First-principles data

Formula, Symmetry, Case, Functional, Remark, Result, lab value
trigonal Cs3F2Cl, P-3m1, -, r2SCAN+SOC, doubtful, harmonic average of the effective mass of holes over crystal directions 4.073 m₀, -
monoclinic ordered ZnSnP1.5Sb0.5, C2, -, PBEsol, -, mean atomic volume 24.2 A^3/atom, -
cubic Ba2GdSbO6, Fm-3m, -, r2SCAN, -, largest single-site spin moment (m_max) 6.739 μB, -
monoclinic TiVC, Cm, -, LAK, -, density of states within about 0.2 eV of the Fermi energy 0.781 states/eV per atom, -
InGa2Al3Sb6, P3m1, at 3 GPa, HSE06, -, lattice parameter a 4.323 Å; lattice constant c 21.23 Å; mass density 5.149 g cm⁻³; average nearest-neighbor distance 2.633 Å; minimum distance from Al to its nearest neighbors 2.617 Å; longest Al bond length in the first coordination shell 2.640 Å, -
PbZn3S4, P-43m, -, MACE-MPA-0+D3(BJ) (machine-learned potential), without LO-TO splitting, highest phonon wavenumber at q = 0 (without LO–TO splitting) 298 cm⁻¹, -
tetragonal Mn3Co4Sn, I4/mmm, -, PBEsol, -, density of states within about 0.2 eV of the Fermi energy 0.604 states/eV per atom; spin polarization ratio near the Fermi energy 98.07 %; largest single-site spin moment (m_max) 3.164 μB, -
Mo3Cu, Immm, on the lattice of Mo3Ag, r2SCAN, -, average nearest-neighbor distance 2.680 Å; average nearest-neighbor distance at the 14-coordinate Cu site 2.937 Å, -
rock-salt CdS, -, "+1% [111] uniaxial strain, lateral dimensions fixed", r2SCAN, -, calculated direct band gap 2.228 eV, "unstrained CdS (wurtzite, P63mc): band gap 2.45 eV (direct)"
trigonal ordered Ga0.5Al0.5Te0.125Se0.875, P3m1, +2% [11-20] uniaxial strain, LDA, -, calculated bandgap energy 0.60 eV, -
Pb2ZnSn3S6, C2/m, -, HSE06, -, calculated direct band gap 0.855 eV, -
orthorhombic ordered In0.8Al0.2P0.8Sb0.2, Imm2, -, LDA, -, calculated bandgap energy 0.28 eV, -
rhombohedral ordered Cd0.4Hg0.4Zn0.2Se, R3m, +1.2% biaxial strain parallel to (10-10), Stillinger-Weber (force field), -, lowest zone-centre optic mode frequency (negative when imaginary) 30.04 cm⁻¹, -
La6MnZnN2, I4/mmm, -, HSE03, -, density of states within about 0.4 eV of the Fermi energy 0.691 states/eV per atom; spin polarization ratio near the Fermi energy -7.45 %; largest single-site spin moment (m_max) 4.807 μB, -
orthorhombic ordered In0.5Ga0.5P, Cmmm, -, PBEsol, -, mean atomic volume 23.9 A^3/atom, -
tetragonal ordered W0.5Mo0.5Pt, I4/mmm, -, PBEsol, -, lowest zone-centre optic mode frequency (negative when imaginary) 88.22 cm⁻¹; basal-plane ρe-ph at 300 K 27.74 micro-ohm cm; phonon resistivity ρph parallel to c at T = 300 K 21.57 micro-ohm cm; electron-phonon coupling constant λ 0.507; mean free path le of conduction electrons at 300 K 5.023 nm, -
monoclinic ordered K1.5Rb0.5GeAs2, Cm, -1% [100] uniaxial strain, r2SCAN, doubtful, low-frequency dielectric constant 10.7, -
MgTiO3, Cmc21, -, PBEsol, doubtful, CBM effective mass 2.04 m₀, -
tetragonal Hf2MoRu, P4/mmm, -, SevenNet-l3i5 (machine-learned potential), -, shear modulus (VRH average) 29.65 GPa; polycrystalline Young's modulus (Hill) 84.06 GPa; elastic constant C11 239.4 GPa; elastic constant C12 148.7 GPa; elastic constant C13 132.6 GPa; elastic constant C33 229.8 GPa, -
tetragonal IrCu3, I4/mmm, -, SOGGA, -, mean atomic volume 12.0 A^3/atom, -
monoclinic ordered Sr2Cd0.5Hg0.5As2, Cm, -1% biaxial strain parallel to (001), HSE06, -, calculated direct band gap 0.873 eV; elastic strain energy 1.609 meV per atom; avg. in-plane stress (+ = tension) -0.899 GPa, -
cubic ZrNi4Ag, F-43m, +1.2% biaxial strain parallel to (001), PET-OMAD-S (machine-learned potential), -, mean atomic volume 13.0 A^3/atom, -
BaInAlTe4, P4/nbm, -, r2SCAN+D4, -, formation energy -1.02 eV per atom, -
rhombohedral LaAuSi2, R-3m, constrained to the LaRhSi2 lattice, r2SCAN, -, basal-plane ρe-ph at 300 K 28.63 micro-ohm cm; phonon resistivity ρph parallel to c at T = 300 K 42.03 micro-ohm cm; electron-phonon coupling constant λ 0.190; mean free path le of conduction electrons at 300 K 19.43 nm, -
TiWN, P31m, -, PBEsol, -, formation energy -1.00 eV per atom, -
orthorhombic ReFeB2, Amm2, -, PBEsol+DMFT, -, largest lasting magnetic moment of any d shell in the paramagnetic regime 1.015 μB; max. d-shell μ_inst 1.940 μB; quasiparticle mass enhancement 2.181, -
HfNi6Ge, P-6m2, -, r2SCAN+rVV10, -, density of states within about 0.2 eV of the Fermi energy 0.471 states/eV per atom, -
rhombohedral Sb3Se2, R-3m, -, BEEF-vdW, without LO-TO splitting, highest phonon wavenumber at q = 0 (without LO–TO splitting) 174 cm⁻¹, -
tetragonal NaAg4Br5, I4/mmm, -, PBEsol, without LO-TO splitting, highest phonon wavenumber at q = 0 (without LO–TO splitting) 180 cm⁻¹, -
monoclinic NbOCl2Br, C2/m, -, rVV10, -, CBM effective mass 1.21 m₀, -
H2As2ZrO6, P-3, -, rVV10, -, mean atomic volume 13.1 A^3/atom, -
BaRhCu2, R3m, -, SOGGA11, -, mean atomic volume 23.6 A^3/atom, -